| compound | symmetry | system | theory | remark | result |
|---|---|---|---|---|---|
| TaRu2In | P4/mmm | Sn substituting for In, 1 in 8 | DFT (PBEsol) | - | substitution energy 0.27 eV |
| MgMnHfSe4 | Imma | - | DFT (PBEsol) | - | density of states within about 0.4 eV of the Fermi level 0.204 states/eV per atom; largest spin moment on one atom 4.212 μB |
| CaPd3Au2 | R-3m | - | DFT (PBEsol) | - | lowest optical phonon at the zone centre (negative if imaginary) 65.81 cm⁻¹ |
| Au4Ag3Sn2 | C2/m | (110) face, 7.7 Å slab | MS1 | - | density of states within about 0.2 eV of the Fermi level 0.333 states/eV per atom |
| Mn2Zn5Ga | Pbam | - | DFT (PBEsol) | - | lattice constant a 5.318 Å; lattice constant b 10.63 Å; lattice constant c 3.715 Å |
| KNaS | Pnma | Br substituting for S (BrS), 1 out of 8 | HSE06 hybrid DFT | doubtful: it includes the strain energy of another functional's geometry | substitution energy 1.24 eV |
| Ba2ZnIn | Fm-3m | (110) face, 14.5 Å slab | r2SCAN meta-GGA | - | surface energy 0.47 J/m2 |
| RuIr2NiAl4 | P4mm | (110) face, 6.3 Å slab | r2SCAN meta-GGA | - | work function 4.96 eV |
| orthorhombic indium monosulfide | - | Pb substituting for S (PbS), 1 out of 16 | SCAN+rVV10 | doubtful: it includes the strain energy of another functional's geometry | substitution energy 3.28 eV |
| K3Nb2BiO9 | P-3m1 | S substituting for O (SO) (next to 2 Nb), 1 out of 18 | HSE06 hybrid DFT | doubtful | theoretical widest gap near the Fermi level 0.825 eV |
| SrMgAl4 | P6/mmm | - | DFT (PBEsol) | - | theoretical band gap 0.00 eV |
| Sc4TaS2 | Cmcm | - | TPSS | - | density of states within about 0.4 eV of the Fermi level 0.877 states/eV per atom |